First-principles data

Calculations on the V_{Si} (q = 0) defect (10-fold site) in ZrTa2Si6 (C222) (36-atom cell, from the pure elements) with SCAN (remark: doubtful: it includes the strain energy of another functional's geometry) yield a formation energy of 2.65 eV.
With GGA-PBEsol, we obtain for a thin (100)-oriented layer of TiSi2 (about 7 Å thick, with Zr for the outermost Ti) a work function of 3.63 eV.
Calculations on the Cl_{Te} defect in Mo2SSe2Te (P3m1) (under +1.6% of biaxial strain in the (0001) plane, 1 in 4) with PBE+D3(BJ) yield a substitution energy of -0.07 eV.
With GGA-PBEsol, we obtain for the Sn_{Ge} defect in a sheet of GeGaSbTe4 (1 in 4) (remark: doubtful) a work function of 4.82 eV.